First-principles data

## InSc2YN in P4/mmm, tetragonal
PET-MAD-S 1.6 (machine-learned potential) results
remark: doubtful: the cell and its end members may not have kept one structure
energy of mixing from Sc3InN and Y3InN in the Pm-3m structure: 16.67 meV/atom

## In2ScY5N2 in I4/mmm, tetragonal
r2SCAN+rVV10 results
remark: doubtful: it includes the strain energy of another functional's geometry
energy of mixing from Sc3InN and Y3InN in the Pm-3m structure: 14.61 meV/atom